r2SCAN run on 1L-GeS in the SnS-type phase, at +2% biaxial strain, in a form that is relaxed from a start with the two planes slid opposite ways, and the metals close together between the chalcogens, on the polar form's lattice (remark: not checked against measurements) finished: total energy with respect to the polar structure = 53.13 meV per 4-atom cell
PBEsol run on PbSnSeTe in SnS-type monolayer form, Sn and Te up, Pb and Se down, paraelectric reference structure, own optimized lattice constants (remark: not checked against measurements; it has no polar well) finished: total energy with respect to the polar structure = 0.00 meV per 4-atom cell